DFT results

Within GGA-PBEsol, the Zr-Mn-Ga compound Zr3Mn2Ga6 (Pmmn) is found to have an a-axis length of 5.337 Å, a b of 8.647 Å and a lattice constant c of 7.626 Å. Sn3GeTe2Se2 (Cm) was studied in PET-OMat-S (machine-learned potential), where its volume per atom equals 30.4 A^3/atom. A neutral Si vacancy (VSi) in CaPd2Si2 (calcium palladium silicide) (I4/mmm) (25-atom supercell, referenced to the pure elements) was studied in PET-MAD-S 1.6 (machine-learned potential), where its E_f equals 1.91 eV. The (010) surface of InS (Pnnm) (16.0 Å film) was studied in PBE+D3, where its E_vac − EF equals 4.42 eV. Lu6AlGaO12 (R-3) was studied in r2SCAN meta-GGA, where its enthalpy of formation equals -3.57 eV per atom. Within DFT-LDA, a 2D slab of ordered HfS1.5Se0.5 is found to have a conduction band minimum below the vacuum level of 5.38 eV. The (001) face of Rh-Co compound RhCo2 (Immm) (thickness t = 11.5 Å) was studied in GGA-PBEsol, where its DOS spin polarization near EF equals -41.52 % and its largest local magnetic moment (spin contribution) equals 1.931 μ_B. Within DFT-LDA, the (0001) face of α-Zr (P63/mmc) (thickness t = 7.7 Å) is found to have an electronic density of states near the Fermi level (within about 0.2 eV) of 1.649 states/eV per atom. In the lab, SnO2 (rutile, P42/mnm) shows an electron affinity of 4.5 eV (approximate, from conduction band minimum versus vacuum). Within HSE06@PBE, the (0001) face of SnO2 (tin oxide) (P3121) (thickness t = 8.3 Å) is found to have a conduction band minimum below the vacuum level of 5.37 eV. Within PBE0@PBE, a neutral P-on-Ga antisite (site 2 of 5) in Ga5AlP6 (P3m1) (36-atom cell) (remark: doubtful) is found to have a calculated largest energy gap near the Fermi level of 1.136 eV. Hf2ZrTiTe8 (hafnium zirconium titanium telluride) (P2/m) was studied in GGA-PBE (remark: doubtful: it includes the strain energy of another functional's geometry), where its ΔE_mix vs. P2/m Hf3TiTe8 and P2/m Zr3TiTe8 equals -0.390 meV per atom. A 2D slab of Sn2GeSe6 (P-31m) (2-layer) was studied in PET-OMAD-S+D3(BJ) (machine-learned potential), where its cleaving energy equals 0.63 J/m^2. Within GGA-PBEsol, ordered GaAs0.5Sb0.5 (P3m1) is found to have an electronic density of states near the Fermi level (within about 0.4 eV) of 0.050 states/eV per atom. The (100) face of SnSi2Ge3 (I-4m2) (8.1 Å thick hydrogen-passivated film) was studied in GGA-PBE, where its ionization energy equals 4.41 eV. Within GGA-PBEsol, the (11-20) face of ScInO3 (scandium indium oxide) (R3c) (thickness t = 10.8 Å) is found to have an average nearest-neighbor distance of 2.046 Å, a distance between the top and bottom atomic planes of the slab of 10.03 Å and a minimum nearest-neighbour distance of 1.910 Å. Neutral C on the S site (CS) in Zr2CS MAX phase (calculated in a cell of 32 atoms) was studied in GGA-PBEsol, where its electronic density of states near the Fermi level (within about 0.4 eV) equals 0.244 states/eV per atom. A neutral Ge interstitial (Ge_{i}) in ordered MoSi0.5Ge1.5 (Pmc21) (24-atom supercell, referenced to the pure elements) was studied in PET-MAD-S 1.6 (machine-learned potential), where its E_f equals 5.25 eV. A 2D slab of CdCl2 (cadmium chloride) (R-3m) (1L nanosheet) was studied in PET-OMAD-S+D3(BJ) (machine-learned potential), where its cleaving energy equals 0.28 J/m^2. The (010) face of ordered Ta0.5Nb0.5 (Cmme) (thickness t = 4.7 Å) was studied in AM05, where its E_vac − EF equals 4.16 eV. Within r2SCAN meta-GGA, Hf5N5SO (Cm) is found to have a volume per atom of 12.9 A^3/atom. Within Stillinger-Weber (force field), CdHgSTe (P3m1) is found to have a volume per atom of 29.1 A^3/atom. Within GGA-PBE, N incorporated on the O sublattice (NO) (site 4 of 4) in KLaTi2O6 (potassium lanthanum titanium oxide) (Pmm2) (1 out of 24) (remark: doubtful: it includes the strain energy of another functional's geometry) is found to have an energy of substitution of 4.94 eV. The (110) surface of NaBi (P4/mmm) (7.2 Å film) was studied in GGA-PBEsol, where its surface energy equals 0.45 J/m^2. Within GGA-PBE, a (001) slab of NiSi (nickel silicide) (film thickness ~8 Å) is found to have an E_vac − EF of 4.39 eV.